According to DFT-PBE, beta-quartz germanium dioxide has a relative energy vs. the P3221 polymorph of 102.4 meV atom⁻¹.

At the PET-OMat-S (machine-learned potential) level, ordered GeS$_{0.5}$Se$_{0.5}$ (R$\bar{3}$m, #166) shows an elastic constant C$_{44}$ of 50.78 GPa, a Poisson's ratio (Hill) of 0.254, a v$_L$ (polycrystal) of 4.549 km/s, a transverse acoustic velocity v$_T$ in polycrystalline form of 2.614 km/s and a θ$_D$ from elastic constants of 311.2 K.

At the MACE-MPA-0 (machine-learned potential) level, Li$_2$SbNbO$_6$ (P4/mmm, #123) shows a ΔH$_f$ of -2.04 eV per atom.

According to GW (G0W0 from LDA), cubic aluminum antimonide has a theoretical energy gap of 1.57 eV. In experiments on it, the band gap is 1.62 eV (300 K).

According to revPBE, MnFeNi$_6$ (P4/mmm, #123) has a magnetic moment of 1.25 μB per atom.

According to SevenNet-l3i5 (machine-learned potential), ordered Hg$_{0.5}$Zn$_{0.5}$S (Cm, #8) (-0.75% biaxial strain in the (010) plane) has a volume per atom of 23.3 Å3/atom.

At the DFT-PBEsol level, ordered Sn$_{0.25}$Si$_{0.25}$Ge$_{0.5}$ (Pm, #6) (-1% uniaxial strain along [001]) shows a lattice parameter along the a axis of 7.161 angstrom, a lattice constant b of 4.123 angstrom, a unit-cell edge length c of 9.958 angstrom, a density of 4.949 g/cm3, an average nearest-neighbour interatomic distance of 2.455 angstrom and a minimum first-shell distance around Sn of 2.593 angstrom.

At the DFT-r2SCAN level, VW$_3$Si$_8$ (Immm, #71) shows a lattice parameter along the a axis of 4.511 angstrom, a lattice constant b of 7.796 angstrom, a unit-cell edge length c of 9.025 angstrom, a density of 8.656 g/cm3 and an average nearest-neighbour interatomic distance of 2.568 angstrom.